crystal, space group, case, method, remark, result
Pd7Sn, Fm-3m, "Al on the Sn site (Al_Sn), 1-in-4 replacement", DFT (PBEsol), -, density of states within about 0.4 eV of the Fermi level 1.126 states/eV per atom
Zr4InN2, Cmcm, "Cd on the In site (Cd_In), 1-in-4 replacement", r2SCAN+D3(BJ)-ATM, -, density of states within about 0.4 eV of the Fermi level 0.362 states/eV per atom
WNiP, P31m, "S on the P site (S_P) (3-fold site), 1-in-9 replacement", TM, -, density of states within about 0.4 eV of the Fermi level 0.599 states/eV per atom
VIr7, Fm-3m, -, vdW-DF-cx, -, density of states within about 0.4 eV of the Fermi level 0.811 states/eV per atom
Mg4Au3Ge, C2/m, -, DFT-LDA, -, density of states within about 0.4 eV of the Fermi level 0.280 states/eV per atom
Au3CuIn, P21/c, -, DFT (PBEsol), -, density of states within about 0.4 eV of the Fermi level 0.279 states/eV per atom
YCoAl5, P4/mmm, -, HSE06 hybrid DFT, -, density of states within about 0.4 eV of the Fermi level 0.241 states/eV per atom
Pt2AuCu5, I4/mmm, "Zn on the Cu site (Zn_Cu) (next to 8 Cu and 4 Pt), 1-in-20 replacement", r2SCAN meta-GGA, -, density of states within about 0.4 eV of the Fermi level 0.364 states/eV per atom
TiTaC2, P4mm, "Pb on the Ta site (Pb_Ta) (site 1 of 3), 1-in-12 replacement", TM, -, density of states within about 0.4 eV of the Fermi level 0.290 states/eV per atom
Rh3Pt12Cu, P4/mmm, "Fe on the Pt site (Fe_Pt) (site 3 of 5), 8.33% Fe doping", TM, -, density of states within about 0.4 eV of the Fermi level 1.239 states/eV per atom; spin polarisation near the Fermi level -0.94 %; net spin moment of the cell 4.784 μB; largest spin moment on one atom 3.204 μB
V2Pd, Fd-3m, -, r2SCAN+D3(BJ)+SOC, "doubtful: the average over energy may be far from the value at the Fermi level itself, and can even change the other way", density of states within about 0.4 eV of the Fermi level 0.887 states/eV per atom
Sc4RhCo2Zn, R-3m, -, r2SCAN meta-GGA, -, density of states within about 0.4 eV of the Fermi level 0.585 states/eV per atom; spin polarisation near the Fermi level -2.29 %; largest spin moment on one atom 1.358 μB
V6MoFe, P4/mmm, "neutral Mo vacancy, 32-atom cell", r2SCAN meta-GGA, -, density of states within about 0.4 eV of the Fermi level 1.090 states/eV per atom
TaNbN2, P-62m, "neutral vacancy on the Ta sublattice (V_Ta) (site 2 of 2), 36-atom supercell", MVS, -, density of states within about 0.4 eV of the Fermi level 0.159 states/eV per atom
ScFe2SnO6, R3, "neutral native Sc interstitial (Sc_i), 40-atom supercell", TASK, -, density of states within about 0.4 eV of the Fermi level 0.224 states/eV per atom; spin polarisation near the Fermi level 5.12 %; net spin moment of the cell 0.509 μB; largest spin moment on one atom 3.828 μB
Ni3Zn3Ga, R-3m, -, SCAN, -, density of states within about 0.4 eV of the Fermi level 0.409 states/eV per atom
BaCa2Mg9, R-3m, -, DFT (PBEsol), -, density of states within about 0.4 eV of the Fermi level 0.646 states/eV per atom; shear modulus (Hill average) 18.31 GPa; Young's modulus (Hill average) 45.67 GPa; elastic constant C11 51.67 GPa; elastic constant C12 19.10 GPa; elastic constant C13 17.37 GPa
Y6Ga2Al, P-62m, "neutral Al on the Y site (Al_Y) (11-fold site), 27-atom supercell", HISS, -, density of states within about 0.4 eV of the Fermi level 0.710 states/eV per atom
Ni2PTe2, P63/mmc, "Pt on the Ni site (Pt_Ni), 1-in-12 replacement", r2SCAN+D3(BJ), -, density of states within about 0.4 eV of the Fermi level 0.515 states/eV per atom
TiCuAl2, P1, -, OFR2, -, density of states within about 0.4 eV of the Fermi level 0.646 states/eV per atom
LaY2ScP4, P2/m, "neutral Sc interstitial, 32-atom cell", DFT (PBEsol), -, density of states within about 0.4 eV of the Fermi level 0.253 states/eV per atom
Ir3InAl2, P4/mmm, "neutral Ir on the Al site (Ir_Al), 24-atom supercell", DFT-LDA, -, density of states within about 0.4 eV of the Fermi level 0.393 states/eV per atom
Ba3Mg2Zn, P4/mmm, -, DFT-LDA, -, density of states within about 0.4 eV of the Fermi level 0.837 states/eV per atom
Ru3PtPd2Si3, Pm, -, DFT (PBEsol), -, density of states within about 0.4 eV of the Fermi level 0.703 states/eV per atom